DFT results

r2SCAN+SOC predicts that triclinic lithium gallium molybdenum oxide (LiGaMo2O8) (space group P-1) ((010) in-plane biaxial strain of -1.2%) has an effective mass of electrons of 5.55 m_e.
EAM (force field) gives rhombohedral Co5Pd intermetallic (space group R32) (uniaxial strain ε = -2% along [1-100]) an atomic volume of 11.8 Å^3/atom.